DFT results

Crystal  Symmetry  System  Theory  Remark  Result
ZrB2  No. 191  dissolved Ca, chemical potentials bounded by the elemental phases or spontaneous vacancy formation, competing compounds not considered  PBEsol on r²SCAN geometries  the same calculation in r2SCAN missed its lab check; may not be converged with the cell's size; this route is in doubt  equilibrium activation energy of diffusion by Zr vacancies, from its most stable site (Zr-rich) 11.81 eV; equilibrium activation energy of diffusion by Zr vacancies, from its most stable site (B-rich) 8.56 eV
ZrN  No. 225  dissolved Sb, chemical potentials bounded by the elemental phases or spontaneous vacancy formation, competing compounds not considered  RPBE on r²SCAN geometries  the same calculation in r2SCAN missed its lab check  equilibrium activation energy of diffusion by Zr vacancies, from its most stable site (Zr-rich) 5.61 eV; equilibrium activation energy of diffusion by N vacancies, from its most stable site (Zr-rich) 2.66 eV; equilibrium activation energy of diffusion by Zr vacancies, from its most stable site (N-rich) 3.40 eV; equilibrium activation energy of diffusion by N vacancies, from its most stable site (N-rich) 8.33 eV